Task: estimate the HSE06 ΔSCF on r²SCAN+rVV10 geometries result for a surface O atom (bonded to H and Si; donating an H bond to O; level with the surface's top heavy atom; one of 2 alike) of amorphous SiO2 with 4.1 OH per nm² (remark: its lab check passed, but had no case like this; one small patch, and a learned potential made the glass; the surface is metastable, as it has a lower form).
Answer: oxygen 1s ionisation energy referred to the vacuum level and calibrated against one measured line 537.80 eV and O 1s relative binding energy (substrate line set to zero) -0.37 eV